DFT (r2SCAN) run on Ba2Bi3 (space group Immm, no. 71), no spin finished: volumetric mass density = 7.61 g/cm³, E_coh per atom = 3.12 eV per atom, DOS at the Fermi level = 0.459 per eV per atom
r²SCAN+rVV10 run on ordered Hg0.5Cd0.5S (space group P-4m2, no. 115) finished: volumetric mass density = 6.19 g/cm³, energy relative to competing phases = 26 meV/atom, E_coh per atom = 2.54 eV per atom